With rev-vdW-DF2, we obtain for the reaction MoH2Cp2* + O* → MoH2(Cp)* + cyclo[CH(O)CHCHCHCH]* on Mo(110) a Mo-C distance in the transition state (breaking bond) of 2.62 Å, a C-O distance in the transition state (forming bond) of 1.73 Å, a magnitude of the transition state's imaginary frequency (rigid slab) of 451 cm-1, a net Bader charge on the adsorbate in the transition state of -2.02 e and a zero-point correction to the forward barrier of -0.06 eV.